Computed values

An O atom (bonded to 1 In, 1 Ga and 1 Zn at 1.83 to 2.04 Å) in low-density amorphous InGaZnO$_4$ (4.75 g/cm³) (undefected host, quenched structure no. 2) was studied in HSE06 on r²SCAN geometries (remark: such values missed their lab check; a learned potential made the glass), where its oxygen-17 quadrupolar coupling C_Q equals 5.49 MHz.